First-principles data

Calculations on the aqueous oxidation of the Si-H bond of Si(OH)3-H by ClO⁻ (3 further explicit waters, etchant at 1 mol/L, multistep oxidation) with ωB97M-V/SMD//B3LYP-D4 (remark: this method missed its lab check; only the oxidant's O transfer was searched, and its Cl transfer may be much faster) yield a Gibbs energy barrier at 25 °C (largest rise from the reactants or any minimum reached first) of 72.5 kJ/mol, a log10 of the Eyring rate per bond in s⁻¹ (25 °C, 1 mol/L of etchant) of 0.1 and a log10 of the second-order Eyring rate constant per bond in L mol⁻¹ s⁻¹ (25 °C, dilute limit) of 0.1.
With PBE0-D3(BJ)/SMD//B3LYP-D4, we obtain for the aqueous oxidation of the Si-H bond of SiH(SiH3)2-H (a cluster model of silicon) by HO2⁻ (2 further explicit waters, etchant at 1 mol/L, multistep oxidation) (remark: this method missed its lab check) a Gibbs energy barrier at 25 °C (largest rise from the reactants or any minimum reached first) of 72.7 kJ/mol and a log10 of the Eyring rate per bond in s⁻¹ (25 °C, 1 mol/L of etchant) of 0.1.
With PBE0-D3(BJ)/SMD//B3LYP-D4, we obtain for the NH3-facilitated splitting of the Si–N linkage of Si(NH2)F2-N(SiH3)2 (a molecular model of silicon nitride) by water in aqueous media (1 M etchant, 3 more waters treated explicitly, associative channel, distinct from the lowest-lying path found) (remark: this method missed its lab check; ωB97M-V's Si-N barriers are far below those from measured etch rates) a Gibbs energy barrier at 25 °C (largest rise from the reactants or any minimum reached first) of 37.0 kJ/mol.
With ωB97M-V/C-PCM//B3LYP-D4, we obtain for the aqueous cleavage of the Si-N bond of Si(OSiH3)(NH2)2-NHSiH3 (a cluster model of silicon oxynitride) by F⁻ with NH4⁺ (3 further explicit waters, etchant at 1 mol/L, its parts already together, associative path) (remark: this method missed its lab check; probably overstates the barrier, as another protonated group would leave first; ωB97M-V's Si-N barriers are far below those from measured etch rates) a Gibbs energy barrier at 25 °C (largest rise from the reactants or any minimum reached first, even off the path) of 60.7 kJ/mol and a log10 of the Eyring rate per bond in s⁻¹ (25 °C, 1 mol/L of preassociated etchant) of 2.2.
With PBE0-D3(BJ)/SMD//B3LYP-D4, we obtain for the Ge-H bond cleavage of cluster GeH(SiH3)2-H (SiGe model) by OH⁻(aq) with N(CH3)4⁺(aq) (direct reaction with 1 M pre-associated etchant without forming an adduct, 3 extra explicit solvent waters) (remark: this method missed its lab check; rough, as its top isn't a saddle; ωB97M-V's barriers for Ge and SiGe are far above those from measured etch rates) a Gibbs energy barrier at 25 °C (largest rise from the reactants or any minimum reached first) of 130.6 kJ/mol and a log10 of the Eyring rate per bond in s⁻¹ (25 °C, 1 mol/L of preassociated etchant) of -10.1.
Calculations on the aqueous cleavage of the Si-O bond of Si(NH2)2(OH)-OSiH3 (a cluster model of silicon oxynitride) by two HF (3 further explicit waters, etchant at 1 mol/L, its parts already together, associative path) with ωB97M-V/C-PCM//B3LYP-D4 (remark: this method missed its lab check; probably overstates the barrier, as another protonated group would leave first) yield a Gibbs energy barrier at 25 °C (largest rise from the reactants or any minimum reached first, even off the path) of 88.7 kJ/mol and a log10 of the Eyring rate per bond in s⁻¹ (25 °C, 1 mol/L of preassociated etchant) of -2.7.
With LC-ωPBE-D3(BJ)/SMD//B3LYP-D4, we obtain for the aqueous SiH2(GeH3)-GeH3 + OH⁻ reaction (Si–Ge cleavage, SiGe cluster model) (extra explicit waters: 6, etchant: 1 M, mechanism: direct (no adduct), path: alternative to the lowest found) (remark: this method missed its lab check; ωB97M-V's barriers for Ge and SiGe are far above those from measured etch rates) a Gibbs energy barrier at 25 °C (largest rise from the reactants or any minimum reached first) of 63.3 kJ/mol.
With LC-ωPBE-D3(BJ)/SMD//B3LYP-D4, we obtain for wet-chemical Si-H bond oxidation by aqueous H2SO5 in a Si(SiH3)2(OH)-H cluster representing silicon (3 more explicit waters, c(etchant) = 1 mol/L, etchant preassembled, oxidation in multiple steps) (remark: this method missed its lab check) a Gibbs energy barrier at 25 °C (largest rise from the reactants or any minimum reached first) of 132.4 kJ/mol and a log10 of the Eyring rate per bond in s⁻¹ (25 °C, 1 mol/L of preassociated etchant) of -10.4.
Calculations on the reaction of HF with ScCl2(H2O)–OSc(OH)2(H2O) (model compound for Sc2O3) that cleaves the Sc–O linkage in aqueous solution (3 added explicit waters, c(etchant) = 1 mol/L, via initial addition of the new group to the metal) with ωB97M-V/C-PCM//B3LYP-D4 (remark: this method missed its lab check; the metal has fewer neighbors than in many solids, so may react far more easily than its film; the metal may hold too few waters; ωB97M-V's barriers on metals are below measured ones; forms with a further bridge, which can be much lower, were left out) yield a Gibbs energy barrier at 25 °C (largest rise from the reactants or any minimum reached first) of 64.3 kJ/mol and a log10 of the Eyring rate per bond in s⁻¹ (25 °C, 1 mol/L of etchant) of 1.5.
With r2SCAN-D4/SMD//B3LYP-D4, we obtain for the reaction of HF with Ge(SiH3)(OH)2–SiH3 (model compound for SiGe) that cleaves the Ge–Si linkage in aqueous solution (extra explicit waters: 6, etchant: 1 M, mechanism: direct (no adduct), path: alternative to the lowest found) (remark: this method missed its lab check; ωB97M-V's barriers for Ge and SiGe are far above those from measured etch rates) a Gibbs energy barrier at 25 °C (largest rise from the reactants or any minimum reached first) of 141.7 kJ/mol.
With r2SCAN-D4/SMD//B3LYP-D4, we obtain for the solution-phase Si-Si bond oxidation of Si(SiH3)F2-SiH3 (Si cluster model, oxidizer: H2O2, solvent: water) (1 further explicit water, etchant at 1 mol/L, an alternative to the lowest path found, one-step oxidation) (remark: this method missed its lab check) a Gibbs energy barrier at 25 °C (largest rise from the reactants or any minimum reached first) of 56.0 kJ/mol.
Calculations on the aqueous Si(OH)F2-OSiH3 + OH⁻ reaction (Si–O cleavage, SiO2 cluster model) (1 further explicit water, etchant at 1 mol/L, associative path) with ωB97M-V/SMD//B3LYP-D4 (remark: this method missed its lab check; with so few waters the barrier may be far off) yield a Gibbs energy barrier at 25 °C (largest rise from the reactants or any minimum reached first) of 64.6 kJ/mol and a log10 of the Eyring rate per bond in s⁻¹ (25 °C, 1 mol/L of etchant) of 1.5.
With ωB97M-V/SMD//B3LYP-D4, we obtain for Si-Si cleavage by HF2⁻(aq) in silicon modeled as the SiH3-SiH3 cluster (6 additional explicit water molecules, 1 M etchant, direct pathway without adduct formation) (remark: this method missed its lab check) a Gibbs energy barrier at 25 °C (largest rise from the reactants or any minimum reached first) of 103.9 kJ/mol, a log10 of the Eyring rate per bond in s⁻¹ (25 °C, 1 mol/L of etchant) of -5.4 and a log10 of the second-order Eyring rate constant per bond in L mol⁻¹ s⁻¹ (25 °C, dilute limit) of -5.4.
With LC-ωPBE-D3(BJ)/SMD//B3LYP-D4, we obtain for aqueous Hf–N bond cleavage by H2O2 (O–O bond intact) in the HfF3-NH2 cluster model of an oxidized hafnium nitride surface (3 added explicit waters, c(etchant) = 1 mol/L, via initial addition of the new group to the metal) (remark: this method missed its lab check; the metal has fewer neighbors than in many solids, so may react far more easily than its film; the metal may hold too few waters; ωB97M-V's barriers on metals are below measured ones) a Gibbs energy barrier at 25 °C (largest rise from the reactants or any minimum reached first) of 49.9 kJ/mol and a log10 of the Eyring rate per bond in s⁻¹ (25 °C, 1 mol/L of etchant) of 4.1.
Calculations on Ge–Si bond oxidation by aqueous H2O2/HCl in the GeH3-SiH3 cluster model of SiGe (3 additional explicit water molecules, 1 M preassociated etchant, single-step oxidation) with PBE0-D3(BJ)/SMD//B3LYP-D4 (remark: this method missed its lab check; another saddle is lower in this method; ωB97M-V's barriers for Ge and SiGe are far above those from measured etch rates) yield a Gibbs energy barrier at 25 °C (largest rise from the reactants or any minimum reached first) of 130.2 kJ/mol and a log10 of the Eyring rate per bond in s⁻¹ (25 °C, 1 mol/L of preassociated etchant) of -10.0.
With LC-ωPBE-D3(BJ)/SMD//B3LYP-D4, we obtain for the aqueous oxidation of the Si-H bond of Si-H at a corner of a ten-atom cage cut from silicon and capped with H, as on a (111) face (a cluster model of silicon) by ClO⁻ (3 extra explicit H2O, [etchant] = 1 M, one-step oxidation, not the lowest path found) (remark: this method missed its lab check; only the oxidant's O transfer was searched, and its Cl transfer may be much faster) a Gibbs energy barrier at 25 °C (largest rise from the reactants or any minimum reached first) of 131.6 kJ/mol.
Calculations on the rupture of the Si–N linkage of Si(NHSiH3)3–NH2 (a molecular model of silicon nitride) by H3PO4 and H3O⁺ acting together in water (3 extra explicit H2O, [preassociated etchant] = 1 M, associative mechanism) with ωB97M-V/C-PCM//B3LYP-D4 (remark: this method missed its lab check; ωB97M-V's Si-N barriers are far below those from measured etch rates) yield a Gibbs energy barrier at 25 °C (largest rise from the reactants or any minimum reached first) of 12.2 kJ/mol and a log10 of the Eyring rate per bond in s⁻¹ (25 °C, 1 mol/L of preassociated etchant) of 10.6.
Calculations on Si–Si bond scission by HF2⁻ in water for the silicon model cluster Si(SiH3)(OH)2–SiH3 (6 extra explicit H2O, [etchant] = 1 M, associative pathway) with r2SCAN-D4/SMD//B3LYP-D4 (remark: this method missed its lab check) yield a Gibbs energy barrier at 25 °C (largest rise from the reactants or any minimum reached first) of 53.3 kJ/mol and a log10 of the Eyring rate per bond in s⁻¹ (25 °C, 1 mol/L of etchant) of 3.5.
With ωB97M-V/SMD//B3LYP-D4, we obtain for Ge–Ge bond scission in the Ge model cluster Ge(OH)F2–GeH3 by F⁻(aq) (1 M etchant, 3 more waters treated explicitly, associative channel, distinct from the lowest-lying path found) (remark: this method missed its lab check; the vibrations don't confirm a saddle; ωB97M-V's barriers for Ge and SiGe are far above those from measured etch rates) a Gibbs energy barrier at 25 °C (largest rise from the reactants or any minimum reached first) of 140.7 kJ/mol.
Calculations on water attack on cluster-modeled GaAs (Ga(OH)2(H2O)-AsH2) with Ga-As bond rupture in aqueous solution (3 extra explicit H2O, pure water, hydrolysis reaction) with ωB97M-V/C-PCM//B3LYP-D4 (remark: this method missed its lab check; the metal has fewer neighbors than in many solids, so may react far more easily than its film; the metal may hold too few waters; ωB97M-V's barriers on metals are below measured ones) yield a Gibbs energy barrier at 25 °C (largest rise from the reactants or any minimum reached first) of 90.3 kJ/mol and a log10 of the Eyring rate per bond in s⁻¹ (25 °C, in pure water) of -3.0.